Calculated properties

Task: estimate the HSE06 on r²SCAN geometries result for an O atom (bonded to 3 In and 1 Ga; 2.90 Å from the defect) (the higher in coupling of 2 such) at an O vacancy (charge 0; the missing O was bonded to 3 In and 1 Ga; nearest metals Ga at 1.6 Å, In at 2.0 Å, In at 2.3 Å, In at 2.7 Å and Ga at 3.4 Å) in amorphous In-Ga oxide (In:Ga = 3:1) (remark: such values missed their lab check; a learned potential made the glass; it may ionize in a larger cell).
Answer: ¹⁷O quadrupole coupling C_Q (eQV_zz/h) 2.06 MHz

Task: estimate the r²SCAN ΔSCF on r²SCAN+rVV10 geometries result for an O atom (in C4H9O; bonded to C, and to 2 Zn of the surface) of the adsorbed product of the step OH* + tBuOH → OtBu* + H2O on hydroxylated (0001) surface of wurtzite ZnO with 5.6 bridging OH groups per nm² (coverage 0.92 per nm²) (remark: the slab has an unscreened polarization field; the slab's own field lowers the top's lines by roughly 0.2 eV against the substrate's; the product may have lower forms).
Answer: O 1s core-level binding energy (CLBE, from the surface's pre-adsorption vacuum level, aligned to one measured peak) 533.98 eV, O 1s BE shift from the substrate signal 0.70 eV and initial-state contribution to the O 1s core-level shift relative to the substrate peak 0.21 eV

Task: estimate the HSE06 hybrid DFT result for near-interface C_O plus H in an a-Al2O3/a-InGaZnO4 stack (1.2 Å into the amorphous InGaZnO4 from interface 1) (remark: one site in one model; includes a wider rearrangement of the stack; an unsure charge correction; its depth differs with its charge; the passivant doesn't stay bonded at the defect; not checked against measurements).
Answer: energy gain on capture of a free H atom (positive if bound) without change of the charge state +6 1.47 eV, energy required to remove the H atom to a free atom, with the Fermi level at the VBM of amorphous InGaZnO4 4.99 eV and Eb(H) at EF = midgap of a-InGaZnO4 (vs. free H atom, Eb > 0 means bound) 3.68 eV

Task: estimate the HISS result for the near-interface Si_C centre for SiO2 on the polar faces of 4H-SiC, interface model 3 (0.5 Å into the 4H-SiC from interface 2, the C face, (000-1), of 4H-SiC against SiO2, at a site bonded to 4 Si) (remark: one site in one model; includes a wider rearrangement of the stack; not converged with the cell's size; the same calculation in HSE06 missed its lab check).
Answer: ε(+2/+1) − E_VBM, 4H-SiC 0.15 eV and ε(+1/0) − E_VBM, 4H-SiC 0.80 eV

Q: What does HSE06-D3(BJ)//r²SCAN+rVV10 give for the reaction Cu* + HCl(g) + NH3(g) → Cu vacancy holding 1 H + CuCl(NH3)(g) at a top Cu atom (originally bonded to 1 O) on clean Cu2O(111) slab (1.24 nm² cell) (remark: not checked against measurements; its electronic state is in doubt)?
A: The energy change of the overall reaction per etched atom is 0.43 eV.

Q: What does ωB97X-D3(BJ) give for the gas-phase oxidative addition Rh(C2H4)2(acac) + SiH2Cl2 → RhH(SiHCl2)(C2H4)2(acac) (acac: acetylacetonate) (remark: a species has a lower, rearranged form)?
A: The Hirshfeld charge of the rhodium atom in the product is 0.33 e.

Q: What does LAK with a full core hole on r²SCAN geometries give for an O atom (neighbours Ga at 1.93 Å (which has 5 O), In at 2.11 Å (6 O), In at 2.18 Å (5 O); 1.87 Å from the defect) at an O vacancy (charge +2; the missing O was bonded to 3 In and 1 Ga; nearest metals Ga at 2.1 Å, In at 2.2 Å, In at 2.6 Å, In at 2.6 Å and Ga at 3.3 Å) in amorphous oxide of In and Ga in the atomic ratio 2:1 (1 eV broadening, energy scale calibrated to ZnO's measured peak) (remark: not checked against measurements; a learned potential made the glass)?
A: The absolute height of the 1st of 3 peaks in the oxygen K-edge absorption spectrum is 1.04 Mb, the O K-edge XAS intensity at the top of peak 2 of 3 (as a cross section) is 0.68 Mb and the absolute height of the 3rd of 3 oxygen K-edge absorption peaks is 0.42 Mb.

Task: estimate the PBEsol ΔSCF on r²SCAN+rVV10 geometries result for a C atom (in C4H10Al; bonded to 2 H, C and Al, and to Al of the surface) of reacted AlEt3 (split into C4H10Al (on Al and N) and C2H5 (on Al)) on pristine AlN (10-10) facet (coverage 1.08 per nm²) (remark: not checked against measurements; other products may be lower).
Answer: carbon 1s core-electron binding energy shift (ΔCEBE) from C bonded to 2 H, C and Al in an isolated Al(C₂H₅)₃ molecule -0.19 eV

Q: What does r²SCAN+rVV10 give for the reaction ZrCl4 → ZrCl3* + Cl* (dissociative adsorption) on Si(100)-p(2×2), bare, with buckled dimers (1.18 nm² cell) (remark: this method missed its lab check on barriers; a higher saddle may lie on the way; the saddle covers only a later part of the step; the saddle covers only part of the step)?
A: The reverse barrier height is 0.04 eV.

Q: What does r2SCAN meta-GGA give for a Ca dopant on a Ga site next to a vacancy on the Ga sublattice (CaGa–VGa) in monoclinic gallium oxide (on the Ga site with 4 O neighbours at a mean 1.84 Å and the Ga site with 6 O neighbours at a mean 2.00 Å, net spin 1 μB at charge -1 and 0 μB at charge -2) (remark: one charge is never the lowest (negative U); this method missed its lab check)?
A: The transition level ε(−1/−2) measured from the VBM is 1.54 eV and the transition level ε(−1/−2) measured down from the CBM is 1.48 eV.

Q: What does HSE06 hybrid DFT give for As on Ga's site next to S on As's site in zinc-blende GaAs (F-43m) (in its lowest form at each charge)?
A: The P_min (q = +1, EF at VBM), lowest principal value of the elastic dipole tensor Pij (P > 0 for expansion) is -2.8 eV, the intermediate principal value of the elastic dipole tensor (positive = expansive) for charge state +1, Fermi level at the VBM is -2.8 eV and the largest principal value of the elastic dipole tensor in charge state +1 with the Fermi level at the VBM (positive for lattice expansion) is 12.5 eV.

Task: estimate the HISS result for C on O's site next to Si on Hf's site in monoclinic HfO2 (P21/c) (on the O site with 4 Hf neighbours at a mean 2.20 Å, net spin 1 μB at charge -1 and 0 μB at charge -2) (remark: one charge is never the lowest (negative U); the host also self-traps holes; from an extrapolated curve; such barriers missed their lab check, and real ones can be far lower).
Answer: classical barrier to hole trapping by the defect in charge state -2, from configuration-coordinate curves 2.09 eV

Task: estimate the HSE06 on r²SCAN geometries result for an O atom (bonded to 3 Ga; 3.36 Å from the defect) at an O vacancy holding one H (charge -1; as H on metal; the missing O was bonded to 1 In and 2 Ga; nearest metals In at 1.9 Å, Ga at 2.0 Å, Ga at 2.8 Å, Ga at 3.5 Å and Ga at 3.6 Å) in amorphous In-Ga oxide (In:Ga = 1:5) (remark: such values missed their lab check; a learned potential made the glass; it may ionize in a larger cell; metals trap two of the electrons, and in HSE06 such forms are almost never as stable as charge +1).
Answer: ¹⁷O quadrupole coupling C_Q (eQV_zz/h) 5.30 MHz

Q: What does ωB97X-D3(BJ) give for the gas-phase ligand exchange Cu(P(CH3)3)(acac) + AlCl3 → Cu(P(CH3)3)Cl + Al(acac)Cl2 (acac: acetylacetonate)?
A: The S(products) − S(reactants) at 298 K and 1 bar is -21.3 J/(mol K) and the ΔZPVE from reactants to products is 4.5 kJ mol⁻¹.

Q: What does ωB97M-V/C-PCM//B3LYP-D4 with no outer waters and a literature proton hydration energy give for the aqueous equilibrium [Y(C3H3O4)(H2O)7]²⁺ ⇌ [Y(C3H2O4)(H2O)5]⁺ + 2 H2O + H⁺ (ligand, in any protonation state: malonate) (remark: the same calculation in ωB97M-V/SMD missed its lab check)?
A: The pKa (25 °C) is 0.6.

Q: What does r²SCAN on HSE06 geometries give for Al on C's site next to B on C's site in C (Fd-3m) (charge -1, spin 1/2, about C3v symmetry, nucleus: C with 3 C at 1.50 to 1.51 Å and 1 Al at 1.78 Å, 2.98 Å from the atom with the most spin, mean of 3 alike)?
A: The Voronoi spin population of the atom is 0.021 electrons.